Simulation summary

single oxygen vacancy with an added NH unit near the amorphous La<sub>2</sub>O<sub>3</sub>/amorphous SiO<sub>2</sub> heterointerface, within non-crystalline La<sub>2</sub>O<sub>3</sub>, 0.5 Å from interface no. 1 by r²SCAN (remark: one site in one model; the passivant doesn't stay bonded at the defect; includes a wider rearrangement of the stack; its depth differs with its charge; not checked against measurements) => energy released on capture of a gas-phase NH radical (E<sub>F</sub> = E<sub>VBM</sub> + E<sub>g</sub> in amorphous La<sub>2</sub>O<sub>3</sub>) 6.85 eV